Task: estimate the DFT (r2SCAN) result for cubic TiNi6Si in Fm-3m, no. 225.
Answer: mean energy of a set of vacancies 1.61 eV